| Compound | Symmetry | Theory | Result |
|---|---|---|---|
| Li5Ti2V3O10 | P-1, #2 | r2SCAN+U | density 4.07 g/cm³; energy above competing phases 3 meV/atom |
| Sr3Sn4 | Cmcm, #63 | r2SCAN, from the Fermi surface | mean plasma frequency 2.24 eV |